DFT results

rev-vdW-DF2//r2SCAN+rVV10 predicts that the etch step (*O)3SiF + HF(g) + H2O(g) → (*O)2SiF2 + *OH + H2O(g) (HF breaking the Si-O back bond, with H2O as the proton's relay) on amorphous SiO2 surface with an OH density of 4.1 nm⁻² (initial first coordination shell of one Si: F at 1.58 Å and O at 1.60, 1.61, 1.63 Å, in-plane cell area 1.45 nm²) (remark: r2SCAN+rVV10 missed its lab check on barriers; one patch of a glass that a learned potential made; one site of one small amorphous model; the reference surface relaxed to a lower form; the surface is metastable, as it has a lower form) has an intrinsic activation energy (relative to the adsorbed reactant) of 0.80 eV, a saddle-point energy relative to the separated reactants of -0.33 eV and a reverse reaction barrier with the products still adsorbed of 1.63 eV.
HSE06-D3(BJ)//r2SCAN+rVV10 with a ωB97M-V cluster correction gives the etch step (*N)2(*NH)SiF + FNO(g) → (*N)2SiF2 + *NH(NO) (FNO breaking the Si-N back bond (to *NH)) on β-Si3N4(0001) with 6.0 NH2 and 6.0 NH per nm² (1.50 nm² cell) (remark: r2SCAN+rVV10 missed its lab check on barriers; a lower path may exist) an intrinsic activation energy (relative to the adsorbed reactant) of 1.35 eV, a saddle-point energy relative to the separated reactants of 1.23 eV, a transition-state energy relative to the final state, ETS − EFS of 0.42 eV and a maximum energy climb along the reaction path, from any state to a later one of 1.61 eV.
RPBE//r2SCAN+rVV10 gives the etch step (*Si)2Si(OH)2 + H2O(g) → (*Si)Si(OH)3 + *SiH (H2O breaking the Si-Si back bond; once the site has reacted with 1 H2O) on (2×1) Si(100) with H on every dimer atom, one each (lateral cell area of 1.18 nm²) (remark: r2SCAN+rVV10 missed its lab check on barriers) an intrinsic activation energy (relative to the adsorbed reactant) of 1.51 eV, a saddle-point energy relative to the separated reactants of 1.32 eV and a transition-state energy relative to the final state, ETS − EFS of 1.62 eV.
HSE06-D3(BJ)//r2SCAN+rVV10 with a ωB97M-V cluster correction gives the etch step (*Ge)2(*GeH)Si(OH) + HF(g) + H2O(g) → (*Ge)2(*GeH)SiF + H2O(g) + H2O(g) (HF replacing OH, with H2O as the proton's relay) on Si0.5Ge0.5(100) surface with OH on the Si atom and H on the Ge atom of every dimer, on alternating sides of the dimer row (cleavage of the 1.66 Å bond of the Si initially coordinated by O at 1.66 Å and Ge at 2.39, 2.39 and 2.46 Å, cell area 1.22 nm²) (remark: r2SCAN+rVV10 missed its lab check on barriers; one random arrangement of the alloy; the saddle covers only part of the step) an energy barrier from the adsorbed reactants to the transition state of 0.63 eV, a saddle-point energy relative to the separated-reactant asymptote of -0.53 eV, an E(TS) − E(adsorbed products) of 0.63 eV and an overall activation barrier including desorption (largest uphill energy difference from any state to a later one) of 0.80 eV.